Within DFT (LDA), Zn2CaK2Te4 (space group C2/m, monoclinic) is found to have a volume of 30.0 Å³ per atom. Within DFT-HSE06, Ga6Ir2CeLa (space group Amm2, orthorhombic) ((001) plane strained biaxially by +2%, remaining dimensions unchanged) is found to have a calculated band gap of 0.00 eV. Within DFT-PBEsol, Li3AgGe2O6 (space group P21) (remark: doubtful) is found to have a hole mass (harmonic mean over directions) of 4.116 m_e. Within PET-MAD-S 1.6+D3(BJ) (machine-learned potential), hexagonal La2O3 (+2.4% [0001]/[11-20] shear strain) is found to have an energy relative to the unstrained cell of 1.566 meV/atom and a shear stress of 1.319 GPa. RhScSi (space group P-62m, hexagonal) was studied in DFT-r2SCAN, where its density of states within about 0.2 eV of the Fermi level equals 0.342 states/eV per atom. MoPt2 (space group Immm) (-3% uniaxial strain along [010], other dimensions held) was studied in MEAM (force field), where its lowest optical phonon at the zone centre (negative if imaginary) equals 106.4 cm⁻¹. PtPdSi (space group F-43m) was studied in DFT-PBEsol, where its density of states within about 0.2 eV of the Fermi level equals 0.462 states/eV per atom and its mean Fermi velocity equals 6.356 10⁵ m/s. 2H-CuYO2 (space group P63/mmc, hexagonal) was studied in DFT (LDA), where its volume equals 14.6 Å³ per atom.